Within PBEsol, Y2CoTiO6 (#123) is found to have a density of states within about 0.2 eV of the Fermi level of 0.164 states/eV per atom and a largest spin moment on one atom of 0.718 μB.
B2 LuAu (#221) (under biaxial strain of +3% in the (001) plane) was studied in LAK (remark: doubtful: the k-mesh, or the interpolation on it, may be too coarse), where its density of states within about 0.2 eV of the Fermi level equals 0.480 states/eV per atom.
VSnS3Se (P3m1) was studied in PBE, where its density of states within about 0.2 eV of the Fermi level equals 0.269 states/eV per atom, its spin polarisation near the Fermi level equals 87.06 % and its largest spin moment on one atom equals 1.444 μB.
Within PBE, HfNbN2 (#187) (+2% axial strain along [11-20] at fixed cross-section) is found to have a density of states within about 0.2 eV of the Fermi level of 0.376 states/eV per atom, a mean Fermi velocity of 4.386 10⁵ m/s, an energy relative to the unstrained cell of 6.650 meV/atom and a uniaxial stress, positive in tension of 9.784 GPa.
Within PBE, TiRu3Al6 (Amm2) (+2% biaxial strain in the (010) plane) is found to have a density of states within about 0.2 eV of the Fermi level of 0.430 states/eV per atom.
ZrNbO4 (#115) was studied in WC, where its density of states within about 0.2 eV of the Fermi level equals 0.635 states/eV per atom.
Within r2SCAN, Sc2Mn2N3Cl3 (P-6m2) is found to have a density of states within about 0.2 eV of the Fermi level of 0.139 states/eV per atom, a spin polarisation near the Fermi level of 39.55 % and a largest spin moment on one atom of 3.751 μB.
Within optB88-vdW, vanadyl molybdate (VMoO5) (#107) (lattice parameters set to HfMoO5 values) is found to have a density of states within about 0.2 eV of the Fermi level of 0.384 states/eV per atom.
Zr2CSi (#59) (pressure: 3 GPa) was studied in PBE, where its density of states within about 0.2 eV of the Fermi level equals 0.271 states/eV per atom.
BaY2Zr (#187) (+1% axial strain along [1-100] at fixed cross-section) was studied in PBEsol, where its density of states within about 0.2 eV of the Fermi level equals 1.363 states/eV per atom, its energy relative to the unstrained cell equals 0.513 meV/atom and its uniaxial stress, positive in tension equals 0.609 GPa.
Within TPSS, WC-type niobium nitride (#187) is found to have a density of states within about 0.2 eV of the Fermi level of 0.102 states/eV per atom.
Within r2SCAN, ScTe (P63/mmc) (+1% uniaxial strain along [0001]) (remark: doubtful: the average over energy may be far from the value at the Fermi level itself, and can even change the other way) is found to have a density of states within about 0.2 eV of the Fermi level of 0.625 states/eV per atom.
Within PBEsol, β-nickel monoaluminide is found to have a density of states within about 0.2 eV of the Fermi level of 0.414 states/eV per atom and a mean Fermi velocity of 7.344 10⁵ m/s.
Sn4SiGe3 (#156) (under biaxial strain of +1.5% in the (0001) plane) was studied in LAK, where its density of states within about 0.2 eV of the Fermi level equals 0.068 states/eV per atom.
Within PBE, Ni3Ga2Sn2 (#8) (uniaxially strained by +2% along [100]) is found to have a density of states within about 0.2 eV of the Fermi level of 0.478 states/eV per atom, an energy relative to the unstrained cell of 1.556 meV/atom and a uniaxial stress, positive in tension of 1.894 GPa.
Within LDA, Hf3ZrCN3 (#25) (under biaxial strain of -3% in the (001) plane) is found to have a density of states within about 0.2 eV of the Fermi level of 0.262 states/eV per atom.
Within r2SCAN, Y2TiAlO6 (#123) is found to have a density of states within about 0.2 eV of the Fermi level of 0.260 states/eV per atom, a spin polarisation near the Fermi level of 64.41 % and a largest spin moment on one atom of 0.588 μB.
Within PBEsol, Zn3Bi2 (#224) (pressure: 6 GPa) (remark: doubtful) is found to have a density of states within about 0.2 eV of the Fermi level of 0.229 states/eV per atom.
Within RPBE, an atomically thin sheet of TaWS3Se is found to have a density of states within about 0.2 eV of the Fermi level of 0.483 states/eV per atom.
Sc2Al (#194) was studied in PBE, where its density of states within about 0.2 eV of the Fermi level equals 1.240 states/eV per atom.
Within LDA, alpha-MoSi2 (I4/mmm) is found to have a density of states within about 0.2 eV of the Fermi level of 0.085 states/eV per atom.
Ti2Mo2CN (I-4m2) (at 12 GPa) was studied in PBE, where its density of states within about 0.2 eV of the Fermi level equals 0.793 states/eV per atom.
A sheet of Re2Se3S (on the lattice of Ta2Se3S) was studied in PBE, where its density of states within about 0.2 eV of the Fermi level equals 0.712 states/eV per atom, its spin polarisation near the Fermi level equals 14.17 % and its largest spin moment on one atom equals 0.237 μB.
Within LDA (VWN), dicalcium nitride (Ca2N) (#166) is found to have a density of states within about 0.2 eV of the Fermi level of 0.321 states/eV per atom and a mean Fermi velocity of 4.333 10⁵ m/s.